First-principles data

[r²SCAN + T-matrix and Boltzmann transport] c-BN, interstitial fluorine atom, charge -1, no free-carrier scattering (remark: this method missed its lab check on dopants that give free carriers; the defect's scattering is probably a little low): threshold defect concentration (lowering the lattice thermal conductivity at 300 K by 10%) = 4.8e+18 cm⁻³, threshold defect concentration (lowering the lattice thermal conductivity at 300 K by 50%) = 6.5e+19 cm⁻³
[r²SCAN + T-matrix and Boltzmann transport] monoclinic HfO₂ (P2₁/c), interstitial nickel atom, charge +2, no free-carrier scattering, averaged over directions (remark: this method missed its lab check on dopants that give free carriers; the defect's scattering is probably a little low; the host's anharmonic force constants fit less well than usual): threshold defect concentration (lowering the lattice thermal conductivity at 300 K by 10%) = 6.7e+19 cm⁻³
[r²SCAN + T-matrix and Boltzmann transport] zinc-blende GaAs (F-43m), Au on Ga's site, charge -2, no free-carrier scattering (remark: this method missed its lab check on dopants that give free carriers; the defect's scattering is probably a little low): threshold defect concentration (lowering the lattice thermal conductivity at 300 K by 10%) = 4e+18 cm⁻³, threshold defect concentration (lowering the lattice thermal conductivity at 300 K by 50%) = 1e+20 cm⁻³
[PBEsol (partly with r²SCAN force constants) + T-matrix and Boltzmann transport] sapphire (Al₂O₃), phosphorus atom occupying an aluminum lattice site, charge -2, P relaxed off the site, no free-carrier scattering, averaged over directions (remark: the same calculation in r2SCAN missed its lab check on dopants that give free carriers; the defect's scattering is probably a little low): threshold defect concentration (lowering the lattice thermal conductivity at 300 K by 10%) = 2.1e+19 cm⁻³, threshold defect concentration (lowering the lattice thermal conductivity at 300 K by 50%) = 3.2e+20 cm⁻³